Computed values

According to r2SCAN+rVV10, the band of the O-H stretch of weakly hydrogen-bonded OH bonded to Si (the lower in wavenumber of 2 such; one mode per cell) at the reacting site before the step O-HfBr3* + H → O-HfBr2* + HBr (earlier: HfBr4 binds at O-H and loses Br as HBr) on α-cristobalite SiO2(101) with 4.9 single silanols per nm² (1.6 nm² cell) (remark: not checked against measurements) has an infrared intensity (per cell, field normal to the surface) of 110 km/mol.